Simulation summary

Tl2TiF6 [#164]; DFT-r2SCAN; energy of formation -3.00 eV per atom
Au3Bi3In2Sn [#156]; DFT (LDA); energy of formation -0.05 eV per atom
chalcopyrite CuInSe2; DFT (LDA); energy of formation -0.42 eV per atom [observed: formation enthalpy = -200 kJ/mol, or -0.52 eV/atom]
PbSn2SSe2 [P-3m1]; PET-OMat-S (machine-learned potential); energy of formation -0.47 eV per atom
ordered GeS1.25Se0.75 [#8]; DFT-PBEsol; energy of formation -0.21 eV per atom
VS2 [P-3m1], sheet, 1 layer; DFT-PBEsol (remark: doubtful: it includes the strain energy of another functional's geometry); energy of formation -0.93 eV per atom
Pt3NiSi4 [#26]; MACE-MPA-0 (machine-learned potential); energy of formation -0.64 eV per atom
Ca2N [#166]; WC (remark: doubtful: it includes the strain energy of another functional's geometry); energy of formation -1.05 eV per atom
Pb2ZrSnO6 [Fm-3m]; DFT-PBE; energy of formation -1.93 eV per atom
ordered InAlSe0.5S2.5 [#5]; DFT-PBEsol; energy of formation -0.78 eV per atom
ordered Na0.5Li1.5CrO4 [#12]; DFT-PBEsol; energy of formation -2.04 eV per atom
Y6Sc4InGaN12 [#12]; MACE-MPA-0+D3(BJ) (machine-learned potential); energy of formation -1.55 eV per atom
InAlO3 [#161]; DFT-PBEsol; energy of formation -2.31 eV per atom
Ge2N2O [#36]; DFT-PBEsol; energy of formation -0.65 eV per atom
Hf2TeSe3 [P3m1]; PBE+D3(BJ); energy of formation -1.20 eV per atom
NiZnGaBi [#156]; RPBE (remark: doubtful: it includes the strain energy of another functional's geometry); energy of formation 0.12 eV per atom
Y4O4BrCl3 [I4mm]; DFT-PBEsol (remark: doubtful: it includes the strain energy of another functional's geometry); energy of formation -3.15 eV per atom
HfZrS4 [C2/m]; DFT-PBE (remark: doubtful: it includes the strain energy of another functional's geometry); energy of formation -1.56 eV per atom
GaAlSe3 [R3c]; PET-OMAD-S (machine-learned potential); energy of formation -0.60 eV per atom
NbPO5 [P4/nmm]; AM05 (remark: doubtful: it includes the strain energy of another functional's geometry); energy of formation -2.46 eV per atom
WC-type TaN; DFT-PBEsol; energy of formation -1.36 eV per atom [observed: TaN (hexagonal): formation enthalpy = -251 kJ/mol, or -1.3 eV/atom (298 K)]
BiSbI6 [R3]; DFT-PBEsol (remark: doubtful: it includes the strain energy of another functional's geometry); energy of formation -0.65 eV per atom
Cr2CN [P-3m1]; DFT-r2SCAN (remark: doubtful: it includes the strain energy of another functional's geometry); energy of formation -0.16 eV per atom
ordered FeSe0.25Te0.75 [#38], freestanding sheet, 1 ML; MACE-MPA-0 (machine-learned potential) (remark: doubtful: it includes the strain energy of another functional's geometry); energy of formation -0.10 eV per atom